Task: estimate the r2SCAN result for cesium indium bromide (CsIn3Br4) (Cmmm, #65) (on the lattice of TlIn3Br4).
Answer: ⟨d_NN⟩ 3.267 Å and Cs-site bond length averaged over the 6 nearest neighbours 3.433 Å

Task: estimate the r2SCAN result for LaPtAl3 intermetallic (I4mm, #107) (on the lattice of SrPtAl3).
Answer: ⟨d_NN⟩ 2.648 Å and La-site bond length averaged over the 16 nearest neighbours 3.415 Å

Task: estimate the r2SCAN result for gold bismuth telluride (AuBiTe2) (R-3m, #166) (on the lattice of InBiTe2).
Answer: ⟨d_NN⟩ 3.195 Å and Au-site bond length averaged over the 6 nearest neighbours 3.157 Å

Q: What does r2SCAN give for L12 Pd3Sn (Pm-3m) (+3.6% biaxial strain in the (001) plane, other dimensions held)?
A: The ⟨d_NN⟩ is 2.880 Å, the shortest Pd–X distance (X in the first shell) is 2.880 Å and the maximum first-shell Pd–neighbour separation r_max is 2.931 Å.

Q: What does HSE06 give for Rb3Bi3Te2SSe3 (Cm, #8) (on the lattice of K3Bi3Te2SSe3)?
A: The ⟨d_NN⟩ is 3.006 Å and the Rb-site bond length averaged over the 6 nearest neighbours is 3.423 Å.

Q: What does r2SCAN give for CuGeNS (P63mc, #186) (remark: doubtful)?
A: The ⟨d_NN⟩ is 1.821 Å and the average first-shell bond length around the Ge site is 1.640 Å.

Task: estimate the HSE06 result for potassium sodium tantalum oxide (KNaTa2O6) (Fm-3m, #225) (-4.5% biaxial strain in the (001) plane, other dimensions held).
Answer: ⟨d_NN⟩ 2.068 Å, shortest Ta–X distance (X in the first shell) 1.893 Å and maximum first-shell Ta–neighbour separation r_max 1.982 Å

Task: estimate the r2SCAN result for low quartz (SiO2) (+2% biaxial strain in the (0001) plane, other dimensions held).
Answer: ⟨d_NN⟩ 1.614 Å, shortest O–X distance (X in the first shell) 1.614 Å and maximum first-shell O–neighbour separation r_max 1.616 Å

Q: What does r2SCAN give for Ti2Zr4N3 (Cm) (on the lattice of Ti2Nb4N3)?
A: The ⟨d_NN⟩ is 2.090 Å and the Zr-site bond length averaged over the 3 nearest neighbours is 2.187 Å.

Task: estimate the r2SCAN result for Ca2PdAu (Fm-3m) (+1% biaxial strain in the (110) plane, other dimensions held).
Answer: ⟨d_NN⟩ 3.091 Å, shortest Ca–X distance (X in the first shell) 3.091 Å and maximum first-shell Ca–neighbour separation r_max 3.114 Å

Q: What does r2SCAN give for cesium lithium platinum fluoride (CsLiPtF6) (P312, #149) (on the lattice of RbLiPtF6)?
A: The ⟨d_NN⟩ is 2.045 Å and the Cs-site bond length averaged over the 6 nearest neighbours is 2.804 Å.

Task: estimate the r2SCAN result for Cu2Ga3 intermetallic (P-3m1, #164) (+2.25% uniaxial strain along [0001], other dimensions held).
Answer: ⟨d_NN⟩ 2.506 Å, shortest Cu–X distance (X in the first shell) 2.503 Å and maximum first-shell Cu–neighbour separation r_max 2.839 Å

Task: estimate the r²SCAN+rVV10 result for MnSiO3 (Pmma) (on the lattice of CuSiO3).
Answer: ⟨d_NN⟩ 1.700 Å and Mn-site bond length averaged over the 4 nearest neighbours 2.020 Å

Task: estimate the HSE06 result for BNbO4 (I-4) (on the lattice of BVO4).
Answer: ⟨d_NN⟩ 1.515 Å and Nb-site bond length averaged over the 4 nearest neighbours 1.824 Å

Task: estimate the r2SCAN result for SbTe2 (C2/m, #12) (on the lattice of AsTe2).
Answer: ⟨d_NN⟩ 2.883 Å and Sb-site bond length averaged over the 5 nearest neighbours 2.980 Å

Q: What does r2SCAN give for Cs2SrCdBi2 intermetallic (P-4m2, #115) (on the lattice of Cs2SrMgBi2)?
A: The ⟨d_NN⟩ is 3.529 Å and the Cd-site bond length averaged over the 4 nearest neighbours is 3.259 Å.